Computed values

Within DFT-PBEsol, LaIr2GaGe [P4/nmm] is found to have a formation enthalpy of -0.8 eV/atom.
IrNiSn4 [P4/mmm] was studied in vdW-DF-C09 (remark: doubtful: it includes the strain energy of another functional's geometry), where its formation enthalpy equals -0.2 eV/atom.
Within DFT (LDA), Ta2Co3Ni3Al4 [I4/mmm] (remark: doubtful: it includes the strain energy of another functional's geometry) is found to have a formation enthalpy of -0.5 eV/atom.
Within hybrid DFT (HSE06), ordered Ba0.75Ca0.25Se [Cmmm] is found to have a formation enthalpy of -2.2 eV/atom.
ScAg8 [I4/mmm] was studied in hybrid DFT (HSE06) (remark: doubtful: it includes the strain energy of another functional's geometry), where its formation enthalpy equals 0.0 eV/atom.
Sr2Pt2Al3 [C2/m] was studied in DFT (r2SCAN), where its formation enthalpy equals -0.9 eV/atom.
Within revTPSS, Cr12Pd3Rh [Fm-3] (remark: doubtful: it includes the strain energy of another functional's geometry) is found to have a formation enthalpy of 0.2 eV/atom.
ordered Cs1.5Rb0.5PtBi2 [Amm2] was studied in SCAN+rVV10 (remark: doubtful: it includes the strain energy of another functional's geometry), where its formation enthalpy equals -0.4 eV/atom.
MnPt4Co2Ni2 [Immm] was studied in hybrid DFT (HSE06) (remark: doubtful: it includes the strain energy of another functional's geometry), where its formation enthalpy equals -0.4 eV/atom.
ordered Hf0.5Ti1.5CN [P4mm] was studied in DFT (r2SCAN), where its formation enthalpy equals -1.5 eV/atom.
Within DFT (LDA), BaIrGa2 [R-3m] (remark: doubtful: it includes the strain energy of another functional's geometry) is found to have a formation enthalpy of -0.5 eV/atom.
Within PET-OMat-S (machine-learned potential), CsRb2Ag3AsP [R3m] is found to have a formation enthalpy of -0.3 eV/atom.
Ti4IrRh [P4/mmm] was studied in r2SCAN+SOC, where its formation enthalpy equals -0.7 eV/atom.
Within PET-OMAD-S (machine-learned potential), Ba2AgIn2 [C2/m] is found to have a formation enthalpy of -0.4 eV/atom.
NbPd8 [I4/mmm] was studied in hybrid DFT (HSE06) (remark: doubtful: it includes the strain energy of another functional's geometry), where its formation enthalpy equals -0.4 eV/atom.
Within N12, ordered Sn0.5Ge0.5Se0.125S0.125Te0.75 [P-1] is found to have a formation enthalpy of -0.2 eV/atom.